First-principles data

the reaction Rh(acac)3* → Rh(acac)2* + acac* on Rh(111) precovered with 3.2 C2H5 per nm², 1.57 nm² cell, acac: acetylacetonate | rev-vdW-DF2 (remark: DFT didn't follow the whole path) | Rh–O distance in the transition state, breaking bond: 2.22 Å | magnitude of the imaginary frequency at the transition state in the rigid-slab approximation: 192 1/cm | q$_{Bader}$(ads) at the TS: -0.99 e | ZPE difference between transition state and initial state: -0.08 eV